Computed values

When Hf5Fe4Cu [P4/mmm] is calculated with DFT (PBEsol), the lowest ω_opt(Γ) (< 0 if imaginary) is 41.90 cm⁻¹.
We ran SevenNet-l3i5 (machine-learned potential) on Ta3GeSi5 [C2] and found that its lowest ω_opt(Γ) (< 0 if imaginary) is 102.7 cm⁻¹.
We ran PET-OMat-S (machine-learned potential) on WRu3Al2 [P4/mmm] and found that its lowest ω_opt(Γ) (< 0 if imaginary) is 102.8 cm⁻¹.
We ran DFT (PBEsol) on Ta3Se4 [P6_3/m] and found that its lowest ω_opt(Γ) (< 0 if imaginary) is 59.48 cm⁻¹.